According to r²SCAN, the rock-salt ZrN(001) / hcp Ru(0001) junction (stack order bottom → top, 3:5 coincidence-lattice match, strained by at most 1.1%, twist angle 14° between consecutive crystals' close-packed rows) (remark: an idealized interface) has an interlayer spacing (between the lower ZrN and the upper Ru) of 2.46 Å, a shortest N-Ru distance (between the lower ZrN and the upper Ru) of 2.30 Å and a shortest Zr-Ru distance (between the lower ZrN and the upper Ru) of 2.54 Å.
According to r²SCAN, the bcc W(110) / 11 atomic planes of Ta-terminated rock-salt TaN(111) / bcc W(110) junction (listed from the bottom up, matched at 6:5:6 surface cells, strained by up to 1.3%, each crystal's close-packed rows turned from the last one's by 19° then 19°) (remark: an idealized interface) has an interlayer spacing (between the TaN and the upper W) of 2.40 Å, a shortest N-W distance (between the TaN and the upper W) of 3.66 Å and a shortest Ta-W distance (between the TaN and the upper W) of 2.64 Å.
According to r²SCAN, the bcc W(110)/C40 VSi2(0001) interface (stack order bottom → top, 10:4 coincidence-lattice match, strained by at most 0.5%, twist angle 4° between consecutive crystals' close-packed rows) (remark: an idealized interface) has an interlayer spacing (between the lower W and the upper VSi2) of 2.23 Å, a shortest W-Si distance (between the lower W and the upper VSi2) of 2.55 Å and a shortest W-V distance (between the lower W and the upper VSi2) of 2.64 Å.
At the r²SCAN level, the bcc Mo(110)/fcc Rh(111) interface (stack order bottom → top, 5:6 coincidence-lattice match, strained by at most 2.2%, twist angle 19° between consecutive crystals' close-packed rows) (remark: an idealized interface) shows an interlayer spacing (between the lower Mo and the upper Rh) of 2.25 Å and a shortest Mo-Rh distance (between the lower Mo and the upper Rh) of 2.43 Å.
According to r²SCAN, MnP-type NiSi(010) on both sides of 7 atomic planes of N-terminated rock-salt TiN(111) (bottom-to-top order, 4:15:4 commensurate interface supercell (surface cells per layer), max. strain 3.7%, layer-to-layer twist of close-packed rows 5°, then 5°) (remark: an idealized interface) has an interlayer spacing (between the lower NiSi and the TiN) of 1.59 Å, a shortest Si-N distance (between the lower NiSi and the TiN) of 1.72 Å, a shortest Si-Ti distance (between the lower NiSi and the TiN) of 2.79 Å, a shortest Ni-N distance (between the lower NiSi and the TiN) of 1.84 Å and a shortest Ni-Ti distance (between the lower NiSi and the TiN) of 2.70 Å.
According to r²SCAN, the CsCl-type RuAl(110) / Si-terminated fluorite NiSi2(111) junction (listed from the bottom up, strained by up to 1.4%, each crystal's close-packed rows turned from the last one's by 9°) (remark: an idealized interface) has an interlayer spacing (between the lower RuAl and the upper NiSi2) of 1.98 Å, a shortest Al-Si distance (between the lower RuAl and the upper NiSi2) of 2.43 Å, a shortest Al-Ni distance (between the lower RuAl and the upper NiSi2) of 2.44 Å, a shortest Ru-Si distance (between the lower RuAl and the upper NiSi2) of 2.27 Å and a shortest Ru-Ni distance (between the lower RuAl and the upper NiSi2) of 2.77 Å.
According to r²SCAN, the hcp Ru(0001) / 7 atomic planes of bcc Ta(110) / hcp Ru(0001) junction (bottom-to-top order, 11:9:11 commensurate interface supercell (surface cells per layer), max. strain 0.1%, layer-to-layer twist of close-packed rows 5°, then 5°) (remark: an idealized interface) has an interlayer spacing (between the lower Ru and the Ta) of 2.28 Å and a shortest Ru-Ta distance (between the lower Ru and the Ta) of 2.57 Å.
At the r²SCAN level, the bcc Mo(110) / 3 atomic planes of N-terminated rock-salt TiN(111) / fcc Cu(111) junction (listed from the bottom up, matched at 10:9:12 surface cells, strained by up to 1.9%, each crystal's close-packed rows turned from the last one's by 0° then 29°) (remark: an idealized interface) shows an interlayer spacing (between the TiN and the upper Cu) of 1.76 Å, a shortest N-Cu distance (between the TiN and the upper Cu) of 1.94 Å and a shortest Ti-Cu distance (between the TiN and the upper Cu) of 2.81 Å.
At the r²SCAN level, the fcc Cu(111) / 1 atomic plane of rock-salt TiN(001) / fcc Cu(111) junction (stack listed bottom to top, 5:3:5 surface unit cells, maximum strain 2.3%, twist between close-packed rows of successive crystals 14° then 14°, leads aligned) (remark: an idealized interface) shows an interlayer spacing (between the TiN and the upper Cu) of 2.33 Å, a shortest N-Cu distance (between the TiN and the upper Cu) of 2.09 Å and a shortest Ti-Cu distance (between the TiN and the upper Cu) of 2.55 Å.
At the r²SCAN level, the Ta-terminated rock-salt TaN(111) / fcc Rh(111) junction (listed from the bottom up, matched at 3:4 surface cells, strained by up to 0.1%, each crystal's close-packed rows turned from the last one's by 30°) (remark: an idealized interface) shows an interlayer spacing (between the lower TaN and the upper Rh) of 2.16 Å, a shortest N-Rh distance (between the lower TaN and the upper Rh) of 3.53 Å and a shortest Ta-Rh distance (between the lower TaN and the upper Rh) of 2.41 Å.
At the r²SCAN level, the hcp Ru(0001) / 1 atomic plane of bcc Mo(110) / hcp Ru(0001) junction (listed from the bottom up, matched at 15:14:15 surface cells, strained by up to 1.8%, each crystal's close-packed rows turned from the last one's by 11° then 11°) (remark: an idealized interface; a layer is distorted or partly rebuilt) shows an interlayer spacing (between the lower Ru and the Mo) of 2.22 Å and a shortest Ru-Mo distance (between the lower Ru and the Mo) of 2.66 Å.